According to DFT (r2SCAN), wurtzite Ge0.5Si0.5 in P63mc, hexagonal has an average net Bader charge per Ge atom of -0.35 e and an average net Bader charge per Si atom of 0.35 e.
At the DFT (r2SCAN) level, MgAuZnGa in R3m, rhombohedral shows an average net Bader charge per Mg atom of 1.59 e, an average net Bader charge per Au atom of -1.49 e, an average net Bader charge per Zn atom of 0.00 e and an average net Bader charge per Ga atom of -0.10 e.
According to DFT (r2SCAN), Rh2Pt in Immm has an average net Bader charge per Rh atom of 0.12 e and an average net Bader charge per Pt atom of -0.25 e.
According to DFT (r2SCAN), PtRhO2 in R-3m, rhombohedral has an average net Bader charge per Pt atom of 0.48 e, an average net Bader charge per Rh atom of 1.38 e and an average net Bader charge per O atom of -0.93 e.
According to r2SCAN+U, CuHgNiF6 in P42nm, tetragonal has an average net Bader charge per Cu atom of 1.47 e, an average net Bader charge per Hg atom of 1.36 e, an average net Bader charge per Ni atom of 1.52 e and an average net Bader charge per F atom of -0.72 e.
According to DFT (r2SCAN), SrPtAu in Imma, orthorhombic has an average net Bader charge per Sr atom of 1.37 e, an average net Bader charge per Pt atom of -0.79 e and an average net Bader charge per Au atom of -0.58 e.
At the r2SCAN+U level, Y2NpPuO8 in P-1, triclinic shows an average net Bader charge per Y atom of 2.27 e, an average net Bader charge per Np atom of 2.74 e, an average net Bader charge per Pu atom of 2.63 e and an average net Bader charge per O atom of -1.24 e.
According to DFT (r2SCAN), YCu2As2O4Te2 in C2/m has an average net Bader charge per Y atom of 2.33 e, an average net Bader charge per Cu atom of 0.23 e, an average net Bader charge per As atom of 1.53 e, an average net Bader charge per O atom of -1.29 e and an average net Bader charge per Te atom of -0.33 e.
According to DFT (r2SCAN), Ca3Pd4Zn2 in C2/m has an average net Bader charge per Ca atom of 1.38 e, an average net Bader charge per Pd atom of -1.03 e and an average net Bader charge per Zn atom of 0.00 e.
At the DFT (r2SCAN) level, ordered Ba1.5Ca1.5Ag2 in Amm2, orthorhombic shows an average net Bader charge per Ba atom of 1.04 e, an average net Bader charge per Ca atom of 0.90 e and an average net Bader charge per Ag atom of -1.45 e.
At the DFT (r2SCAN) level, LaCe2Pd4Ge2Si2 in Immm, orthorhombic shows an average net Bader charge per La atom of 1.57 e, an average net Bader charge per Ce atom of 1.60 e, an average net Bader charge per Pd atom of -0.93 e, an average net Bader charge per Ge atom of -0.76 e and an average net Bader charge per Si atom of 0.25 e.
According to DFT (r2SCAN), ordered Mg0.75Hg0.25 in R32, rhombohedral has an average net Bader charge per Mg atom of 1.30 e and an average net Bader charge per Hg atom of -3.89 e.
At the DFT (r2SCAN) level, Ba8Au5 in C2/m shows an average net Bader charge per Ba atom of 0.97 e and an average net Bader charge per Au atom of -1.55 e.
According to DFT (r2SCAN), RbPtTeO6 in P312, trigonal has an average net Bader charge per Rb atom of 0.92 e, an average net Bader charge per Pt atom of 1.82 e, an average net Bader charge per Te atom of 3.31 e and an average net Bader charge per O atom of -1.01 e.
According to DFT (r2SCAN), ordered Cd0.5Zn0.5O in P-4m2, tetragonal has an average net Bader charge per Cd atom of 1.19 e, an average net Bader charge per Zn atom of 1.28 e and an average net Bader charge per O atom of -1.23 e.
At the DFT (r2SCAN) level, SrMg2SnGe in I4mm, tetragonal shows an average net Bader charge per Sr atom of 1.39 e, an average net Bader charge per Mg atom of 1.48 e, an average net Bader charge per Sn atom of -2.12 e and an average net Bader charge per Ge atom of -2.24 e.
At the DFT (r2SCAN) level, Ti5Ta4Nb in C2/m shows an average net Bader charge per Ti atom of 0.71 e, an average net Bader charge per Ta atom of -0.79 e and an average net Bader charge per Nb atom of -0.39 e.
According to DFT (r2SCAN), ZrRhGa2 in Cmcm has an average net Bader charge per Zr atom of 1.60 e, an average net Bader charge per Rh atom of -1.31 e and an average net Bader charge per Ga atom of -0.15 e.
At the r2SCAN+U level, LiMnInF6 in P42nm, tetragonal shows an average net Bader charge per Li atom of 0.93 e, an average net Bader charge per Mn atom of 1.66 e, an average net Bader charge per In atom of 2.20 e and an average net Bader charge per F atom of -0.80 e.
At the r2SCAN+rVV10 level, SrBi2Te4 in Cmcm, orthorhombic shows an average net Bader charge per Sr atom of 1.49 e, an average net Bader charge per Bi atom of 0.87 e and an average net Bader charge per Te atom of -0.81 e.
At the r2SCAN+rVV10 level, La5Sb2AsN in P4/mmm, tetragonal shows an average net Bader charge per La atom of 1.45 e, an average net Bader charge per Sb atom of -1.82 e, an average net Bader charge per As atom of -1.86 e and an average net Bader charge per N atom of -1.77 e.
At the DFT (r2SCAN) level, Co3S4 in C2/m, monoclinic shows an average net Bader charge per Co atom of 0.64 e and an average net Bader charge per S atom of -0.48 e.
At the DFT (r2SCAN) level, LaSc2Ge4 in Immm, orthorhombic shows an average net Bader charge per La atom of 1.43 e, an average net Bader charge per Sc atom of 1.52 e and an average net Bader charge per Ge atom of -1.12 e.
At the DFT (r2SCAN) level, Sc3Ni2Sn4 in C2/m, monoclinic shows an average net Bader charge per Sc atom of 1.49 e, an average net Bader charge per Ni atom of -0.65 e and an average net Bader charge per Sn atom of -0.79 e.